Computed values

compound & symmetry & case & theory & remark & result \\
\hline
Sn in place of one Rh atom 3.3 Å below the Si-terminated MnP-type RhSi(011) surface & - & axes b < a < c & r²SCAN+rVV10 on rescaled rev-vdW-DF2 geometries & the same calculation in rev-vdW-DF2 missed its lab check on pure metals; a whole plane shifted sideways, so it may depend on the slab's size & substitution energy E$_{sub}$ (Sn from solid α-Sn, Rh to solid Rh) 3.05 eV \\
m-HfO$_{2}$ & - & silver in an interstitial position ($\mathrm{Ag_{i}}$), ground-state structure at each charge state q & DFT-HSE06 & not checked against measurements & V$_{rel}$ (q = +3, E$_{F}$ = VBM) 12.7 Å³; relaxation volume at charge +3, Fermi level at the bottom of the conduction band 12.9 Å³; strain derivative of the defect formation energy, dE_f/dε, for biaxial tension in the (001) plane, q = +3, E$_{F}$ at the VBM -205 meV/%; rate of change of formation energy with axial tensile strain, stress applied along [100] only, charge +3, electron chemical potential at the valence band maximum -46 meV/% \\
In(OH)$_{2}$(H$_{2}$O)-NH$_{2}$ + Br$_{2}$ reaction in water (In–N bond oxidation, cluster model of InN) & - & 3 extra explicit H2O, [etchant] = 1 M, multistep oxidation pathway & ωB97M-V/SMD//B3LYP-D4 & this method missed its lab check; no saddle was found, so a constrained structure stands in for it; includes the metal's uptake of water; the metal may hold too few waters & ΔG of TS1 for N-Br bond formation at 25 °C with respect to the separate reactants 65.7 kJ mol⁻¹ \\
Si(100)(2×1)-Cl (one Cl atop each dimer atom) with 6.8 F per nm² substituted for Cl & - & surface area of 1.18 nm² per cell & r²SCAN+rVV10 & this method missed its lab check on level shifts & E$_{VBM}$ − E$_{vac}$ of the slab -6.71 eV; lowest empty electronic level of the slab, measured from vacuum -5.48 eV \\
alpha-TeO$_{2}$ & - & chlorine in an interstitial position ($\mathrm{Cl_{i}}$) & DD-RSH-CAM & a lower state may be missing; this method missed its lab check & q$_{max}$ (stable charge states) 1 e; lowest thermodynamically stable charge state -1 e \\
polar orthorhombic (Pca21) Hf$_{0.5}$Zr$_{0.5}$O$_{2}$ with Ga on 12.5% of the cation sites and compensating vacancies on 3.12% of the O sites & - & (111) film, equibiaxial strain 0%, one SQS realization, cell contents Hf$_{14}$Zr$_{14}$Ga$_{4}$O$_{62}$ & r²SCAN+rVV10 & - & CN_eff(O) 3.2; average bond length of O 2.102 angstrom \\
gaseous RhI(CO)2⁻ & - & doublet, anion of: dicarbonyliodorhodium & ωB97X-D3(BJ) & - & Hirshfeld charge on Rh 0.00 e; Hirshfeld charge on I -0.52 e; Hirshfeld charge q(CO) of each carbonyl ligand -0.25 e; Hirshfeld atomic spin population of rhodium 0.63; Hirshfeld atomic spin population of iodine 0.09; Hirshfeld spin population per carbonyl ligand 0.15 \\
a-Al$_{2}$O$_{3}$ (7.2 OH/nm²) & - & N atom (in C12H33HfN4; bonded to 2 C and Hf; one of 3 alike) of reacted Hf(NEtMe)4 (turned into C12H33HfN4 (with H from the slab, on O)), adsorption density 0.45 nm⁻² & r²SCAN ΔSCF on r²SCAN+rVV10 geometries & not checked against measurements; one small patch, and a learned potential made the glass; the surface is metastable, as it has a lower form; other products may be lower & change in N 1s binding energy from its value for N bonded to 2 C and one Hf in tetrakis(ethylmethylamido)hafnium(IV) vapour 0.15 eV; initial-state contribution to the N 1s core-level shift relative to N bonded to 2 C and Hf in gas-phase Hf(NEtMe)4 0.73 eV; N 1s final-state shift vs. N bonded to 2 C and Hf in TEMAHf vapor -0.58 eV \\
N_O defect in a-In-Ga-Zn-O with a cation ratio of In:Ga:Zn = 2:2:1 & - & at an O site with original In–O bond lengths of 2.04, 2.06 and 2.07 Å & HISS & a learned potential made the glass; not checked against measurements, and a related check on crystals missed; a single hole may be bound too weakly; one site in one model & (0/+1) defect level below the bottom of the conduction band 1.50 eV; (-1/0) defect level below the bottom of the conduction band 1.39 eV; (0/+1) defect level above the top of the valence band 1.84 eV; (-1/0) defect level above the top of the valence band 1.95 eV \\
gas-phase reaction Hf(CH3O)(MeCp)2(CH3) + Si(NH2)4 → Hf(CH3O)(MeCp)2(NH2) + Si(CH3)(NH2)3 & - & second reactant: a molecular model of an amino group; surface modeled: silicon nitride & ωB97X-D3(BJ) & - & newly formed Hf–N bond distance in product 1 2.07 angstrom; Hf-N Mayer BO (bond formed, product 1) 1.13; Hirshfeld charge of Hf in the first product 0.58 e; length of the newly formed Si–C bond in the second product 1.87 angstrom; Si–C Mayer bond order in the second product (new bond) 1.12; Hirshfeld (stockholder) charge on the second product's Si atom 0.45 e \\
a single Mo adatom on Cu(100) under 1.5% of biaxial compression & - & - & DFT-PBEsol & the same calculation in r2SCAN+rVV10 missed its lab check on metal adatoms & adatom adsorption energy E$_{ads}$ (gas-phase atom as zero, negative if bound) -3.147 eV \\
Al(N(CH3)2)I2 adsorbed on Al/Sc-terminated Al3Sc(111) & - & - & detailed balance with unit sticking on rev-vdW-DF2 & this method missed its lab check on binding energies & log10 k$_{des}$(200 °C) in s⁻¹ -6.9; log10 k$_{des}$(300 °C) in s⁻¹ -2.6; log10 k$_{des}$(400 °C) in s⁻¹ 0.3 \\
monoclinic Bi$_{5}$Cu$_{4}$S$_{10}$ (bismuth copper sulfide) & No. 12 & r²SCAN geometry, b < c < a setting & PBEsol + Boltzmann transport with a constant mean free path & the same calculation in r2SCAN missed its lab check; a component's sign depends on the scattering that is assumed; so anisotropic that a polycrystal's value can lie far from the mean & ordinary R$_{H}$ at 295 K (low-field limit, directional average, negative if electron-like) 16.4 ×10⁻¹⁰ m³/C \\
clean Ge(001)-(2×1) & - & reaction In (second layer) + Ge (top layer) → In (top layer) + Ge (second layer) (direct exchange between the top two layers; the two bonded atoms swap places directly, with no adatom or vacancy to help), A = 2.56 nm² per surface cell & RPBE//r²SCAN+rVV10 & not checked against measurements & net energy change on reaction, ΔE -0.55 eV; reaction energy for forming the product at the most favourable site found -0.63 eV \\
gaseous GeH3(OMe) & - & name: methoxygermane & ωB97M-V//ωB97X-D3(BJ) & - & change in cation energy upon geometry optimization from the neutral structure -0.52 eV \\
a-Ga-Zn-O (cation ratio Ga:Zn = 1:2) & - & H atom (neighbours Zn at 1.73 Å (which has 4 O), Zn at 1.92 Å (4 O); nearest O at 2.49 and 2.51 Å) with the most spin in its sphere at interstitial H (charge 0; as H on metal; nearest metals Zn at 1.7 Å, Zn at 1.9 Å, Zn at 2.9 Å, Zn at 3.0 Å and Ga at 3.1 Å) & LAK on r²SCAN geometries & a learned potential made the glass; this form is never the stable one in HSE06 & l = 0 component of the spin population in the atom's PAW augmentation sphere 0.170 electrons \\
a-InGaZnO (In:Ga:Zn = 5:1:6) & - & mean spectrum of 8 random O atoms, sample 1, generated by quenching, no defect introduced, smeared by 1 eV, energy axis anchored to the peak position measured for ZnO & LAK with a full core hole on r²SCAN geometries & such values missed their lab check; a learned potential made the glass & photon energy at which the O K-edge absorption cross section first reaches 0.25 Mb 531.81 eV; centroid energy of the O K-edge absorption spectrum between 528 and 548 eV 538.39 eV; oxygen K-edge absorption peak energy (1st of 2 peaks) 534.3 eV; O K-edge absorption peak energy (2nd of 2 peaks) 538.1 eV \\
cubic Al & No. 225 & exchange of a solute V atom with a neighboring Al vacancy, jump vector (0, 0.5, 0.5) in fractional coordinates, jump length 2.83 Å & DFT-PBEsol & not checked against measurements; sensitive to the k-points; not relaxed in its magnetic state & migration barrier 1.52 eV \\
V_O–S complex near the a-SiO$_{2}$/a-InGaZnO$_{4}$ interface, model 2 & - & 3.2 Å from interface 1 on the amorphous InGaZnO$_{4}$ side & DFT-HSE06 & one site in one model; not checked against measurements & sulfur binding energy (positive when bound, relative to the free atom) for a charge-conserving reaction at q = 0 4.83 eV; binding energy of S relative to a free S atom (positive if bound), Fermi level at the CBM of amorphous InGaZnO$_{4}$ 4.83 eV \\
cubic TiN (titanium nitride) & No. 225 & ledge along [011] on the (100)-oriented surface, unreconstructed single-layer step, vicinal (7 $\bar{1}$ 1) surface, terrace width 10.4 Å, second most stable edge termination in PBEsol at mid-range chemical potentials, lowest-coordinated atom Ti (CN 3), deficit of 0.5 N atoms per period relative to bulk and terraces & LDA on rescaled PBEsol geometries & such dipoles came out smaller than the few measured ones & electric dipole moment of one repeat length of step (positive for work function change ΔΦ < 0) -0.132 D \\
cubic Ir & No. 225 & vacancy-mediated migration of cobalt, replacing iridium, with an iridium-site vacancy as its partner & RPBE on r²SCAN geometries & the same calculation in r2SCAN missed its lab check on differences between solutes & intrinsic diffusion activation energy (equilibrium vacancies) 3.72 eV; diffusion activation energy at constant vacancy concentration 2.24 eV \\
monoclinic Hf$_{0.5}$Zr$_{0.5}$O$_{2}$, space group P21/c, doped with zinc (3.12% of cation sites) and containing 1.56% compensating oxygen vacancies & - & zero stress, one Zr$_{16}$Hf$_{15}$ZnO$_{63}$ special quasirandom structure (SQS) & DFT (LDA) & - & one third of the trace of the static dielectric tensor at fixed strain 18.3; minimum principal static dielectric constant (clamped, constant strain) 15.2; intermediate principal component of the static permittivity tensor (clamped) 19.1; largest principal static dielectric constant at fixed strain 20.6 \\
gaseous NbFCl4⁻ & - & doublet, anion of: tetrachlorofluoroniobium & ωB97X-D3(BJ) & - & Hirshfeld charge on Nb 0.62 e; Hirshfeld charge on F -0.26 e; Hirshfeld q$_{min}$(Cl) -0.39 e; highest q$_{Hirshfeld}$ among the Cl atoms -0.29 e; Hirshfeld atomic spin population of niobium 0.81; Hirshfeld atomic spin population of fluorine 0.00 \\
gaseous BMeBr⁻ & - & singlet, anion of: bromo(methyl)boron & ωB97X-D3(BJ) & - & zero-point energy 1.021 eV; harmonic frequency of the softest vibrational mode 108 cm-1; highest harmonic frequency ω$_{max}$ 3088 cm-1 \\